Compound; Space group; Case; Functional; Result
orthorhombic VZr₂Hf₄Sb₂; Amm2; -; PBEsol; "calculated density 10.62 g/cm3; average nearest-neighbor distance 2.815 angstrom; a 3.647 angstrom; unit cell dimension b 13.31 angstrom; unit-cell parameter c 7.670 angstrom; average distance between Zr and its 2 nearest neighbours 2.618 angstrom"
tetragonal ZnNi₂Mo; P4/mmm; (110) surface, 11.1 Å thick film; r2SCAN+rVV10; vacuum work function 4.54 eV